Calculated properties

crystal & case & method & remark & transition level above valence band of GaN (+1/0) [eV] & transition level above valence band of GaN (0/-1) [eV] \\
\hline
N-vacancy–2F complex near the interface of a Si$_{3}$N$_{4}$ overlayer on the polar GaN faces & 1.4 Å into the amorphous Si3N4 from interface 2, the N face, (000-1), of GaN against Si3N4 & HSE06 & one site in one model; a metastable level; this method missed its lab check & 3.13 & 1.41 \\